First-principles data

At the HSE06 on r2SCAN geometries level, an O atom (bonded to 2 In and 2 Zn; to 2 In and 1 Zn without the defect; 3.84 Å from the defect) at interstitial H (charge -1; as a hydroxyl; nearest metals Zn at 2.3 Å, Zn at 2.4 Å, In at 2.8 Å, Zn at 3.0 Å and In at 3.0 Å) in non-crystalline In-Zn oxide of metal composition In:Zn = 1:2 (remark: such values missed their lab check; a learned potential made the glass; it may ionize in a larger cell; metals trap two of the electrons, and in HSE06 such forms are almost never as stable as charge +1) shows a quadrupole coupling C_Q of ¹⁷O of 2.36 MHz.
According to HSE06 on r2SCAN geometries, an O atom (bonded to 2 Ga and 1 Zn; 2.41 Å from the defect) at interstitial H (charge -1; as a hydroxyl; nearest metals Zn at 2.4 Å, Zn at 2.5 Å, Ga at 2.6 Å, Ga at 2.8 Å and Zn at 3.0 Å) in non-crystalline Ga-Zn oxide of metal composition Ga:Zn = 1:1 (remark: such values missed their lab check; a learned potential made the glass; metals trap two of the electrons; includes a lasting rearrangement of the glass) has a quadrupole coupling C_Q of ¹⁷O of 5.15 MHz.
According to PW6B95-D3(BJ)//ωB97X-D3(BJ), the homogeneous gas reaction in which IrCl3 oxidatively adds CH4 to afford IrH(CH3)Cl3 (remark: the same calculation in ωB97M-V missed its lab check on transition metals' reaction enthalpies; a species has a lower, rearranged form; strong spin-orbit coupling is left out) has a reaction enthalpy at 298 K of 16.2 kJ/mol.
According to HISS, an oxygen vacancy close to the interface between amorphous SiO$_2$ and ($\bar{2}$01) β-Ga$_2$O$_3$ (1.0 Å into β-Ga$_2$O$_3$ from interface 1) (remark: one site in one model; a metastable level in HSE06; the same calculation in HSE06 missed its lab check) has a transition level above valence band of β-Ga2O3 (+2/+1) of 3.29 eV and a transition level above valence band of β-Ga2O3 (+1/0) of 2.97 eV.